Q: What does LAK on r2SCAN geometries give for Si (Fd-3m) doped with 1.56 at.% substitutional V (7.7×10²⁰ cm⁻³) (neutral dopants arranged periodically, fixed undoped r2SCAN cell, without spin-orbit interaction) (remark: not checked against measurements)?
A: The mean energy of the majority-spin V d level in the conduction band above the valence band edge is 1.47 eV, the minimum energy of the spin-majority V d level in the CB, measured from the valence band maximum is 1.22 eV, the top of the majority-spin V d level in the conduction band above the valence band edge is 1.85 eV, the occupation of the V d level in the conduction band in the majority-spin channel is 0.0 % and the V contribution to the V d level in the conduction band, majority-spin channel is 52 %.

Task: estimate the ωB97M-V/SMD//B3LYP-D4 result for the aqueous cleavage of the Si-Ge bond of SiF3-Ge(SiH3)3 (a cluster model of SiGe) by OH⁻ (3 further explicit waters, etchant at 1 mol/L, associative path) (remark: this method missed its lab check).
Answer: Gibbs energy ΔG of the post-reactive complex relative to the reactants at infinite separation (25 °C) -155.7 kJ/mol

Task: estimate the r2SCAN result for an O atom (bonded to 3 Ga; 3.95 Å from the defect) at an O vacancy (charge 0; the missing O was bonded to 3 Ga; nearest metals Ga at 1.4 Å, Ga at 1.7 Å, Ga at 2.3 Å, Ga at 3.0 Å and Ga at 3.6 Å) in a-Ga2O3 (remark: such values missed their lab check; a learned potential made the glass).
Answer: electric quadrupole coupling constant C_Q of the O-17 nucleus 5.47 MHz and quadrupolar asymmetry parameter ηQ 0.30

Q: What does r2SCAN+rVV10//rev-vdW-DF2 give for the elementary step HCOOH* → HCO* + OH* over Mo(110) in the presence of 2.9 preadsorbed (CH3)3CN species per nm² (simulation cell of 1.75 nm² in the surface plane) (remark: the same calculation in rev-vdW-DF2 missed its lab check on clean surfaces' barriers; any barrier to entering the layer is left out)?
A: The energy of the activated complex relative to the reactant in the gas phase is -1.19 eV.

Q: What does rev-vdW-DF2 give for CHNC adsorbed on Al/Ru-terminated RuAl(110)?
A: The shortest C–Ru bond length between adsorbate and surface is 1.84 Å, the shortest C–Al bond length between adsorbate and surface is 2.52 Å, the maximum C–N bond distance in the adsorbate is 1.36 Å and the adsorbate C–H bond length is 1.11 Å.

Task: estimate the HSE06 on r2SCAN geometries result for an O atom (bonded to 2 Ga and 2 Zn; 3.63 Å from the defect) at an O vacancy holding one H (charge -1; as H on metal; the missing O was bonded to 1 Ga and 2 Zn; nearest metals Zn at 1.5 Å, Ga at 1.6 Å, Zn at 1.9 Å, Ga at 3.2 Å and Zn at 3.2 Å) in amorphous Ga-Zn oxide (Ga:Zn = 1:2) (remark: such values missed their lab check; a learned potential made the glass; metals trap two of the electrons, and in HSE06 such forms are almost never as stable as charge +1; the sign means little, as η is near 1).
Answer: electric quadrupole coupling constant C_Q of the O-17 nucleus -1.92 MHz

Task: estimate the r2SCAN molecular dynamics result for a recoiling Al atom in AlSb in #216 (PKA coordinated by 4 Sb, 144-atom supercell, 0 K, recoil direction [-1 -0.72 0.65], 11° from the direction to a bonded neighbor, impact parameter 0.5 Å with the Sb atom 2.6 Å ahead).
Answer: maximum kinetic energy of any atom other than the PKA at a recoil energy of 6.91 eV 2.7 eV, maximum kinetic energy of any atom other than the PKA at a recoil energy of 8.29 eV 3.2 eV, maximum kinetic energy of any atom other than the PKA at a recoil energy of 9.95 eV 4.0 eV, maximum kinetic energy of any atom other than the PKA at a recoil energy of 11.9 eV 4.8 eV, maximum kinetic energy of any atom other than the PKA at a recoil energy of 14.3 eV 5.9 eV and maximum kinetic energy of any atom other than the PKA at a recoil energy of 17.2 eV 7.1 eV

Q: What does r2SCAN+rVV10//rev-vdW-DF2 give for adsorbed SiH2Cl2 on the silicon-terminated (110) surface of Mo3Si already bearing 3.0 CO per square nanometer (simulation cell of 1.35 nm² in the surface plane) (remark: the same calculation in rev-vdW-DF2 missed its lab check on clean surfaces; an adsorbed state may be short-lived; it may split as it lands)?
A: The adsorption energy E_ads (negative = bound) is -1.56 eV and the change in adsorption energy relative to the clean surface (positive = weaker binding) is 0.11 eV.

Task: estimate the transition-state theory with Eckart tunneling on r2SCAN-D4//ωB97X-D3(BJ) result for the gas-phase protolysis Pt(CH3)2Cp(OH) + H2O → Pt(CH3)Cp(OH)2 + CH4 (remark: the same calculation in ωB97M-V missed its lab check on rates; part of the path wasn't followed, so the barrier may be higher).
Answer: log10 k at 100 °C (high-pressure limit, k in cm³ molecule⁻¹ s⁻¹) -34.1, log10 k at 200 °C (high-pressure limit, k in cm³ molecule⁻¹ s⁻¹) -29.9, log10 k at 300 °C (high-pressure limit, k in cm³ molecule⁻¹ s⁻¹) -27.1 and log10 k at 400 °C (high-pressure limit, k in cm³ molecule⁻¹ s⁻¹) -25.0

Task: estimate the r2SCAN result for Ti diffusion in the Rh bulk (remark: this method missed its lab check).
Answer: overall diffusion activation energy (migration plus any defect formation) 3.72 eV

Q: What does r2SCAN give for a Ga atom (with a share of the trapped electrons; neighbours O at 1.85, 1.85 and 2.19 Å; nearest metal Zn at 2.39 Å; 2.82 Å from the defect) at interstitial H (charge -1; as a hydroxyl; nearest metals Ga at 2.5 Å, Zn at 2.5 Å, Ga at 2.5 Å, Ga at 2.7 Å and Ga at 2.8 Å) in amorphous Ga-Zn oxide (Ga:Zn = 2:1) (remark: such values missed their lab check; a learned potential made the glass; metals trap two of the electrons)?
A: The ⁷¹Ga QCC (C_Q) is 43.1 MHz and the quadrupolar asymmetry parameter ηQ is 0.55.

Q: What does RPBE//r2SCAN+rVV10 give for the reaction As(CH3)3(g) → As(CH3)2* + CH3* (dissociative adsorption; As(CH3)2 goes to the As atom and CH3 to the Ga atom) at two bonded surface atoms (bare Ga and bare As) on clean GaAs(110) surface (1.35 nm² slab cell) (remark: not checked against measurements)?
A: The binding energy before reaction (negative if bound) is -0.17 eV and the E_rxn (product vs. separated reactants) is 0.11 eV.